DFT results

When the gas-phase reaction SiH3(nBu) → SiH2 + butane is calculated with PBE0-D3(BJ) (remark: the same calculation in ωB97M-V missed its lab check), the single-step barrier height in enthalpy at 298 K is 279.0 kJ mol⁻¹ and the one-step activation entropy at 298 K and 1 bar is 9 J/(mol K).